Formula & Symmetry & System & Theory & Remark & Result \\
\hline
c-Si & - & substitutional niobium dopant, charge 0, spin 1/2, about D2d symmetry, nucleus: Nb with 4 Si at 2.51 to 2.52 Å, part of the defect and with the most spin & HSE & not checked against measurements & C_Q(⁹³Nb) -43.3 MHz; quadrupolar asymmetry parameter η_Q 0.00 \\
gaseous MnCl3 & - & name: manganese trichloride & B2GP-PLYP-D3(BJ)//ωB97X-D3(BJ) & not checked against measurements; an electronic state is unsure & vertical ionisation energy (VIE) 11.39 eV \\
Ru(0001), with a quarter layer of O in hcp hollows (2×2) & - & B atom (bonded to 3 H, and to 3 Ru of the surface) of intact adsorbed BH3, coverage 0.99 per nm² & r2SCAN ΔSCF on r2SCAN+rVV10 geometries & its lab check passed, but had no case like this; at best metastable, as a reacted form is lower & B 1s core-level binding energy (CLBE, Fermi-level reference, aligned to one measured peak) 188.30 eV \\
the reaction Ta(NH)Br3* → Ta(NH)Br2* + Br* on N-terminated ε-TaN(10-11) & - & - & harmonic transition-state theory on RPBE//rev-vdW-DF2 & - & log10(k_f/s⁻¹) at 200 °C 11.2; log10(k_f/s⁻¹) at 300 °C 11.4; log10(k_f/s⁻¹) at 400 °C 11.5; log10(k_rev/s⁻¹) at 300 °C, per site at unit coverages -0.6 \\
amorphous Si3N4 surface with 4.3 NH2 nm⁻² and 4.3 NH nm⁻² & - & reaction NH2* + toluidine → C7H8N* + NH3 (toluidine = p-toluidine), 10 Pa gas pressure, 1.16 nm² cell & transition-state theory on rev-vdW-DF2//r2SCAN+rVV10 & this method missed its lab check on sticking probabilities; crowded by its periodic images; its edge-sharing tetrahedra may be unusually reactive; one patch of a glass that a learned potential made; the slab has a lower form; with estimated vibrations & log10 of the rate constant from the adsorbed state in s⁻¹ at 250 °C -4.2 \\
alpha-cristobalite SiO2 (101) surface, single silanol coverage 4.9 /nm² & - & reaction O-HfCl(OH)2* + H2O → O-Hf(OH)3* + HCl (co-reactant's ligand exchange; following O-H* + HfCl4 → O-HfCl3* + HCl and then O-HfCl3* + H2O → O-HfCl2(OH)* + HCl and then O-HfCl2(OH)* + H2O → O-HfCl(OH)2* + HCl; the grafted Hf is bonded to one O and one OH of the surface), in-plane supercell area 1.63 nm² & transition-state theory on RPBE//r2SCAN+rVV10 & r2SCAN+rVV10 missed its lab check on barriers; the products lie above the transition state; the saddle may be that of another motion & log₁₀ of the first-order rate constant for reaction from the adsorbed state, in s⁻¹, at 300 °C 8.5; log₁₀ of the first-order rate constant for reaction from the adsorbed state, in s⁻¹, at 400 °C 9.1 \\
reaction Al(CH3CH(CH2)CH3)3Cl* + Ti(CH3)Cl2* → Al(CH3CH(CH2)CH3)2Cl* + Ti(CH3CH(CH2)CH3)(CH3)Cl2* on Al-terminated γ-TiAl(110) & - & - & RPBE//rev-vdW-DF2 & may include the slab's own magnetism & ΔE‡ from the separately adsorbed reactants 1.14 eV \\
unsupported (101) slab of rutile TiO2 (space group P42/mnm) containing 6 cation layers & - & (2×1) surface cell of 50 Å², 2 HCl adsorbed per side & r2SCAN+rVV10 & not checked against measurements & ⟨d_bond⟩ in cation layer 1 from the surface (both faces averaged) 1.934 Å; ⟨d_bond⟩ in cation layer 2 from the surface (both faces averaged) 1.942 Å; ⟨d_bond⟩ in cation layer 3 from the surface (both faces averaged) 1.951 Å \\
Mo/TiN/Mo trilayer of bcc Mo(110) and Ti-terminated rock-salt TiN(111), 7 atomic planes thick & - & stacking listed from the bottom, 10:9:10 coincidence supercell, up to 0.9% strain, close-packed rows aligned & r²SCAN & this method missed its lab check; an idealized interface & work of adhesion per unit area of the upper Mo to the TiN 5.05 J m⁻² \\
bare α-Al2O3(1-102) & - & surface O atom (bonded to 4 Al; 0.9 Å below the surface's top heavy atom; one of 10 alike) & r2SCAN+rVV10 & - & length of the shortest oxygen–aluminum bond 1.87 Å; longest O–Al bond length 1.99 Å \\
CoSi2 & Fm-3m & ruthenium atom occupying a silicon lattice site & PBEsol on r2SCAN geometries & not checked against measurements & dissolution energy of Ru with elemental bulk Ru and Si as reference states 1.01 eV \\
ZrO2 (Pca2₁) doped with Ce at 12.5% of the cation sublattice & - & (111) film, -2% biaxial strain, one Zr28Ce4O64 SQS & r2SCAN+rVV10 & - & mass per unit volume 6.286 g/cm³; effective phonon frequency of the polar modes 292 cm-1 \\
organosilicate glass (SiCOH) with CH3/Si = 1/3 (Si30C10O55H30 model) & - & reaction Si-O + NH3 → Si-NH2 + H-O of one molecule with one Si-O bond, attack at the Si of one SiO4 unit, 1.6 Å bond taken as typical, leaving O shared by 2 Si with a bridging angle of 153° & rev-vdW-DF2 on r2SCAN+rVV10 geometries & the same calculation in r2SCAN+rVV10 missed its lab check on reaction energies; the glass is a bond-switching model & ΔE_rxn (vs. free molecule + empty glass, negative = favourable) 1.16 eV \\
acetone adsorbed on Si0.5Ge0.5(100)-(2×1), with one H on each dimer atom & - & molecular adsorbate, areal density 0.82 nm⁻² & r2SCAN+rVV10 & not checked against measurements; one random arrangement of the alloy; at best metastable, as a reacted form is lower in r2SCAN+rVV10 & adsorption energy, defined as E(adsorbate/surface) − E(surface) − E(free adsorbate) -0.37 eV \\
H_i near the a-Al2O3/a-InGaZnO4 interface & - & on the a-InGaZnO4 side, 0.4 Å from interface 2, bonds: 1 O at charge +1, 1 In at charge -1, Fermi level at the valence band maximum of a-InGaZnO4, chemical potential from H2 molecules & HISS & one site in one model; not checked against measurements & E_form(q = +1) -4.03 eV \\
otherwise H-covered GaN(0001), with one Mg atom in the nearest like top site that isn't bonded to the site & - & reaction NH3(g) + CH3* → NH2* + CH4(g) (exchange with a surface group; the molecule's H atom bonds to the surface group's C atom, and the rest of the molecule stays on the surface) at a surface Ga atom, H on three top atoms in four, a neighbouring Ga bears H, 1.05 nm² cell & HSE06-D3(BJ)//r2SCAN+rVV10 & not checked against measurements; other bonds change too; the surface rearranged as it relaxed & adsorption energy prior to reaction, negative for binding -0.60 eV; ΔE_rxn from the separated reactants to the separated products -0.48 eV; reaction energy ΔE, separated reactants → adsorbed products (before desorption) -0.70 eV; energy needed to release the adsorbed product into the gas phase 0.22 eV \\
gas-phase ion-pair formation e⁻ + Ir(Me-amd)(CO) → Ir(Me-amd)⁻ (rearranged) + CO⁺ + e⁻ & - & Me-amd: N,N'-dimethylacetamidinato & B2GP-PLYP-D3(BJ)//ωB97X-D3(BJ) & not checked against measurements; includes a large, rough spin-orbit shift; spin-contaminated & reaction threshold energy from thermochemistry at 0 K 16.80 eV \\
reaction Ir(EtCp)(CO)2* + O* → Ir(cyclo[C(CHCH3)CHCHCHCH])(CO)2* + OH* on Ir(111) & - & - & harmonic transition-state theory on optB88-vdW//rev-vdW-DF2 & the same calculation in rev-vdW-DF2 missed its lab check on barriers & log10 of the site-normalized forward rate constant in s⁻¹ at unit coverages, 200 °C 1.8; log10 of the site-normalized forward rate constant in s⁻¹ at unit coverages, 300 °C 3.8; log10 of the site-normalized forward rate constant in s⁻¹ at unit coverages, 400 °C 5.3; log10(k_rev/s⁻¹) at 300 °C, per site at unit coverages 1.8 \\
RuSi & Pm-3m & silicon-on-ruthenium antisite & RPBE + dilute-defect thermodynamics & not checked against measurements & Arrhenius formation energy at 300 °C at exact stoichiometry 2.77 eV; apparent defect formation energy at 300 °C, 0.2 at.% excess Ru 4.10 eV; apparent defect formation energy at 300 °C, 0.2 at.% excess Si 1.45 eV \\
the reaction C2H4* → CH2CH* + H* on Al-terminated θ-CuAl2(001) & - & - & rev-vdW-DF2 & - & stretched C-H bond length in the TS geometry (bond breaking) 1.79 Å; imaginary frequency of the transition state (magnitude, rigid slab) 1002 cm-1; net atomic Bader charges summed over the adsorbate in the transition state -2.05 e; ZPE(TS) − ZPE(reactant state) -0.18 eV \\
clean TiN(100) & - & Al atom (bonded to 3 C, and to N of the surface) of intact adsorbed AlMe3, adsorbate coverage of 0.86 per nm² & r2SCAN+rVV10 & - & length of the shortest aluminum–carbon bond 1.98 Å; longest Al–C bond length 2.02 Å; Al(adsorbate)-N(surface) bond distance 1.94 Å; height relative to the topmost heavy atom of the surface before adsorption 2.0 Å \\
isolated slab with 6 metal-atom layers built from bulk ferroelectric Pca21 ZrO2 in the (100) orientation & - & polar axis ∥ c, double-sided H2O adsorption at 2 per 26 Å² per face & one-shot HSE06 on r2SCAN+rVV10 orbitals and geometries & not checked against measurements; sensitive to the arrangement of H; the k-mesh can miss a band edge & EA (bulk band edge, mean of both faces) 1.43 eV \\
cubic SiC (3C, F-43m) doped with 7.6×10²⁰ cm⁻³ Bi (1.56% of the Si sites) & - & periodically doped with neutral impurities, r2SCAN cell parameters from before doping, excluding SOC & HSE06 on r2SCAN geometries & not checked against measurements & number of conduction-band electrons per donor 1; theoretical undoped host band gap 2.223 eV \\
aqueous cleavage of the Si-O bond of Si(OH)2-O in the ring Si(OH)2O(Si(OH)2O)3 (a cluster model of SiO2) by HF with H3O⁺ & - & 3 additional explicit water molecules, 1 M preassociated etchant, alternative associative pathway, not the lowest path found & ωB97M-V/SMD//B3LYP-D4 & this method missed its lab check & free energy of activation ΔG_act (25 °C, max. rise from reactants or any prior minimum) 47.0 kJ mol⁻¹ \\
non-crystalline InGaZnO4 & - & reaction Ga-O + H2 → Ga-H + H-O of one molecule with one Ga-O bond, for cleavage of one typical 2.01 Å bond between the Ga under attack (bound to 5 O) and the departing O (bound to 2 Ga and 2 Zn, at 89°, 106° and 126° to that bond) & r2SCAN on r2SCAN+rVV10 geometries & the same calculation in r2SCAN+rVV10 missed its lab check on reaction energies; a learned potential made the glass; other bonds change too; the search is unsure in glasses with a metal; reducing the cations instead may be far more favourable & ΔE_rxn (vs. free molecule + empty glass, negative = favourable) 1.26 eV \\
NH3 adsorbed on a (111) rhodium surface already carrying 1.9 acetylacetonate groups per square nanometer & - & 1.57 nm² cell, acac: acetylacetonate & rev-vdW-DF2 & this method missed its lab check on clean surfaces; the clean surface's cell may differ in width & E_ads − E_ads(clean surface), positive if weaker -0.13 eV \\
aqueous cleavage of the Ti-N bond of Ti(OOH)(OH)2-NHTi(OH)3 (a cluster model of titanium nitride in peroxide) by H2O2 (keeping its O-O bond) & - & 3 additional explicit water molecules, 1 M etchant, pathway in which the metal first binds the incoming group & ωB97M-V/SMD//B3LYP-D4 & this method missed its lab check; includes the metal's uptake of water; the metal may hold too few waters; forms with a further bridge, which can be much lower, were left out & Gibbs free energy of the reactant complex relative to the separated reactants at 25 °C 13.6 kJ mol⁻¹; Gibbs free energy of the first transition state (Ti-O bond formation) relative to the separated reactants at 25 °C 23.5 kJ mol⁻¹; Gibbs energy with respect to the infinitely separated reactants of the intermediate with the bond intact and a new group other than water coordinated to the metal at 25 °C 5.3 kJ mol⁻¹; ΔG‡(TS2) with respect to the separated reactants for Ti–N bond scission at 25 °C 54.2 kJ mol⁻¹; Gibbs free energy change from the separated reactants to the product complex at 25 °C -59.7 kJ mol⁻¹ \\
monoclinic HfO2 & - & phosphorus atom occupying an oxygen lattice site, O site with 3 Hf ligands, mean bond length 2.08 Å, net spin moment 0 μB when the charge is +1 and 1 μB when it is 0 & r²SCAN & it has rearranged away from the named sites; a lower electronic state was found; one charge is never the lowest (negative U); the carrier changes its orbital on the way; such barriers missed their lab check, and real ones can be far lower & Marcus barrier for electron capture in charge state +1 0.00 eV \\
amorphous phase of In-Ga-Zn-O with 1:2:1 cation stoichiometry & - & Zn atom (bonded to 5 O; 3.00 Å from the defect) at interstitial H (charge -1; as H on metal; nearest metals Zn at 1.7 Å, In at 2.0 Å, In at 2.6 Å, Zn at 3.0 Å and Ga at 3.1 Å) & r²SCAN & not checked against measurements; a learned potential made the glass; usually not the lowest form at this charge; without the cell's charged background, about 0.2 eV higher per unit of positive charge; with the core hole its sign may differ & Zn 1s binding energy shift in the initial-state approximation, relative to the Zn mean in the pristine film -0.25 eV; ΔE_B(Zn 1s, initial state) with respect to the same site in the defect-free cell -0.03 eV \\
first TS in the Si-Ge bond-breaking reaction of OH⁻(aq) with the SiGe model cluster Si(GeH3)2(OH)-GeH3 & - & 3 further explicit waters, etchant at 1 mol/L, associative path; at this point: Si-O forms & B3LYP-D4/C-PCM & - & interatomic distance r(Si-Ge) for the bond to the departing group 2.392 Å; imaginary frequency (absolute value) 68 cm-1; Si-O distance (forming bond) 2.608 Å; angle between the forming bond and the leaving-group bond 77 degrees \\
pair of neutral Te and Hg atoms in vacuum & - & lowest-lying electronic state obtained & scalar-relativistic r2SCAN & - & energy of the HOMO with the atoms 1.5 Å apart -6.10 eV; energy of the HOMO with the atoms 1.6 Å apart -5.97 eV; energy of the HOMO with the atoms 1.8 Å apart -5.79 eV; energy of the HOMO with the atoms 2 Å apart -5.65 eV; energy of the HOMO with the atoms 2.2 Å apart -5.51 eV; energy of the HOMO with the atoms 2.4 Å apart -5.39 eV \\
single layer of SnS-type SnTe & - & subjected to -2% biaxial strain, after structural optimization of a polar input geometry & r2SCAN+rVV10 & not checked against measurements & in-plane lattice constant along armchair 4.513 Å; in-plane lattice constant along zigzag 4.411 Å; thickness d (outermost atomic plane to outermost atomic plane) 3.12 Å; polar cation displacement along the armchair direction 0.111 Å; 2D polarization (in-plane) 137 pC/m; metal-ion effective charge averaged over its polar off-centering 7.7 e \\